Calculated properties

CH<sub>2</sub>CHCH* → CHCHCH* + H* on the Si-terminated C54-TiSi<sub>2</sub>(111) surface; harmonic transition-state theory on RPBE//rev-vdW-DF2 (remark: the surface itself rearranges); base-10 logarithm of the forward reaction rate constant in s⁻¹ at 200 °C 4.7; base-10 logarithm of the forward reaction rate constant in s⁻¹ at 300 °C 6.2; base-10 logarithm of the forward reaction rate constant in s⁻¹ at 400 °C 7.2; log10 of the site-normalized backward rate constant in s⁻¹ at unit coverages, 300 °C 6.0
CHNH(ads) → CNH(ads) + H(ads) on the Mo(321) surface; harmonic transition-state theory on r2SCAN+rVV10//rev-vdW-DF2 (remark: the same calculation in rev-vdW-DF2 missed its lab check on barriers); base-10 logarithm of the forward reaction rate constant in s⁻¹ at 200 °C 8.4; base-10 logarithm of the forward reaction rate constant in s⁻¹ at 300 °C 9.3; base-10 logarithm of the forward reaction rate constant in s⁻¹ at 400 °C 9.9; log10 of the site-normalized backward rate constant in s⁻¹ at unit coverages, 300 °C 4.1
surface reaction CH<sub>3</sub>C(O)<sub>2</sub>CHC(CH<sub>3</sub>)O(ads) → acac(ads) + O(ads) on Ru(10-11), acac: acetylacetonate; harmonic transition-state theory on optB88-vdW//rev-vdW-DF2 (remark: the same calculation in rev-vdW-DF2 missed its lab check on barriers); base-10 logarithm of the forward reaction rate constant in s⁻¹ at 200 °C 11.2; base-10 logarithm of the forward reaction rate constant in s⁻¹ at 300 °C 11.6; base-10 logarithm of the forward reaction rate constant in s⁻¹ at 400 °C 11.9; log10 of the site-normalized backward rate constant in s⁻¹ at unit coverages, 300 °C 2.7
SiHF<sub>2</sub>* → SiHF* + F* on the Si-terminated tetragonal WSi<sub>2</sub>(112) surface; harmonic transition-state theory on optB88-vdW//rev-vdW-DF2 (remark: the same calculation in rev-vdW-DF2 missed its lab check on barriers; the surface itself rearranges; no saddle, as the path falls straight to the products); base-10 logarithm of the forward reaction rate constant in s⁻¹ at 200 °C 7.9; base-10 logarithm of the forward reaction rate constant in s⁻¹ at 300 °C 8.6; base-10 logarithm of the forward reaction rate constant in s⁻¹ at 400 °C 9.0; log10 of the site-normalized backward rate constant in s⁻¹ at unit coverages, 300 °C 7.3